Computed values

aqueous [Sr(C2HO4)(H2O)6]⁺ ion, dodecahedral, singlet, ligand bound by 2 carboxyl O, protonated at carboxyl O; ligand, in any protonation state: oxalate | B3LYP-D4/C-PCM with 12 explicit outer waters | mean bond length from Sr to the ligand's carboxyl O: 2.643 Å | mean bond length from Sr to water: 2.647 Å | number of hydrogen bonds donated to the outer waters: 11 | number of hydrogen bonds accepted from the outer waters: 5
amorphous In-Ga-Zn-O (In:Ga:Zn = 10:1:1), Ga atom (bonded to 5 O; 2.29 Å from the defect) at interstitial H (charge -1; as H on metal; nearest metals In at 1.8 Å, Ga at 2.3 Å, In at 2.9 Å, In at 2.9 Å and In at 3.7 Å) | r2SCAN meta-GGA (remark: not checked against measurements; a learned potential made the glass; usually not the lowest form at this charge; without the cell's charged background, about 0.2 eV higher per unit of positive charge; with the core hole its sign may differ) | initial-state Ga 1s binding-energy shift (relative to its element's mean in the defect-free film): -0.15 eV | initial-state Ga 1s binding-energy shift (relative to the same atom without the defect): -0.04 eV
hydrogenated amorphous silicon carbide (SiC:H) with 42% H (modelled as Si40C44H60), reaction Si-C + HCl → Si-Cl + H-C of one molecule with one Si-C bond, at one 1.95 Å bond picked as typical, with the attacked Si bonded to 1 H and 3 C, and the leaving C to 4 Si at angles of 108°, 109° and 110° to the bond | PBE0-D3(BJ) on r2SCAN+rVV10 geometries (remark: the glass is a bond-switching model; the highest of 2 saddles; a higher saddle may lie on the way) | calculated gap of the cell at Γ (at the transition state): 3.96 eV
silicon dangling bond back-bonded to three carbon atoms near the interface of Al2O3 with the (0001) face of 4H-SiC, 0.8 Å into the 4H-SiC from interface 1, the Si face, (0001), of 4H-SiC against Al2O3, total charge 0, reaction: Si• + NH3 → Si-NH2 + H | r2SCAN+rVV10 (remark: one path at one site in one model; an end point may not be fully relaxed; the path dips below its start; not checked against measurements) | energy of the initial state relative to the neutral dangling bond alone and NH3 in the gas: -0.08 eV